Compound	Symmetry	System	Theory	Remark	Result	experiment
CaRhPtGa2	P4/nmm	-	PBEsol	without LO-TO splitting	highest-frequency Γ mode without LO–TO splitting 257 cm-1	-
monoclinic In3Al2P3Sb2	Cm	N_P defect (site 3 of 3), 1/9 substitution	PBEsol	-	substitutional energy 0.4 eV	-
trigonal Hg3S2Se	P3m1	(11-20)-oriented surface, t_film = 6.3 Å	r2SCAN	-	surface formation energy 0.2 J m⁻²	-
monoclinic NbCuTe2	P21/m	(001)-oriented surface, t_film = 13.8 Å	HSE06	-	E_vac − EF 4.3 eV	-
V5S8 (pentavanadium octasulfide)	C2/m, #12	Re replacing S (site 1 of 3), 1 in 16	r2SCAN+D3(BJ)	doubtful: the run may have ended in a false, metastable or unconverged electronic or spin state	total spin magnetic moment of the cell 17 μB; largest local magnetic moment (spin contribution) 1.908 μB	-
monoclinic In6Ga2As5Sb3	Cm	Sb_As^{0} defect (site 5 of 5), supercell of 32 atoms	PBEsol	-	theoretical HOMO-LUMO gap 0.000 eV	-
chalcopyrite copper aluminium diselenide	-	-	optB88-vdW	-	theoretical widest band gap in the vicinity of the Fermi level 1.006 eV; theoretical HOMO-LUMO gap 1.006 eV	band gap = 2.6 eV
Ba2ZnAsSb	P21/m	(100) surface, 14.9 Å film	HSE06	-	theoretical direct band gap 1.024 eV	-
rutile VO2	P42/mnm	-	HSE06	doubtful: the average over energy may be far from the value at the Fermi level itself, and can even change the other way	mean density of states in a window of roughly ±0.4 eV centred on EF 0.029 states/eV per atom	-
monoclinic SrCaRu4Ga10	C2/m	-	r2SCAN+D3(BJ)-ATM	-	formation energy from the elements -0.4 eV atom⁻¹	-
rhombohedral ordered Cd0.6Hg0.4Se	R3m	(11-20)-oriented surface, t_film = 6.5 Å	r2SCAN	-	E_vac − E_CBM 4.3 eV	-
TaPtTe5	Cmcm	sheet, 2 layers	r2SCAN+D3(BJ)	-	E_vac − EF 4.8 eV	-
ordered AlTe0.5Se0.5	-	nanosheet	HSE06@PBE	-	ionization potential (IP) 5.6 eV	-
trigonal Ti2AgCu3	P3m1	(11-20)-oriented surface, t_film = 4.0 Å	PBEsol	-	mean density of states in a window of roughly ±0.2 eV centred on EF 0.961 states/eV per atom	-
Pb2AuI7	P-1	(100) surface, 17.3 Å film	r2SCAN+SOC	doubtful: it includes the strain energy of another functional's geometry	surface formation energy 0.1 J m⁻²	-
orthorhombic Ca3Pt2Au	Cmmm	(100)-oriented surface, t_film = 7.4 Å	PBEsol	-	surface formation energy 0.8 J m⁻²	-
rhombohedral Na2LiIrCl6	R3	H_i^{0} defect, supercell of 40 atoms	HSE06	-	theoretical widest band gap in the vicinity of the Fermi level 1.858 eV; theoretical HOMO-LUMO gap 1.831 eV; total spin magnetic moment of the cell 1 μB; largest local magnetic moment (spin contribution) 0.630 μB	-
Ca2HgI4	R-3m	sheet, 1 layer	r2SCAN	-	E_vac − E_CBM 2.7 eV	-
hexagonal zinc(II) selenide	-	Mo_Zn defect, 1/18 substitution	MACE-MPA-0 (machine-learned potential)	-	substitutional energy 3.2 eV	-
orthorhombic strontium hafnate	Cmcm	Ir_Sr defect (4-fold site), 1/8 substitution	PBEsol	-	total spin magnetic moment of the cell 3 μB	-
tetragonal La2ScPd4Si3	P-4m2	Va_Pd^{0} defect (site 3 of 3), supercell of 30 atoms	HISS	-	mean density of states in a window of roughly ±0.4 eV centred on EF 0.480 states/eV per atom	-
monoclinic sodium manganese silicate	Pc	Va_Na^{0} defect (site 2 of 2), 32-atom cell, μi = μi(pure element)	r2SCAN	-	energy of formation 3.0 eV	-
tetragonal MgPt5Al2	I4/mmm	-	PBEsol	-	lowest zone-center optical phonon frequency (negative if imaginary) 76.15 cm-1	-
rhombohedral LaGe3	R-3m	Si_Ge defect (12-fold site), 2.78% Si doping	r2SCAN	doubtful	mean density of states in a window of roughly ±0.4 eV centred on EF 0.454 states/eV per atom	-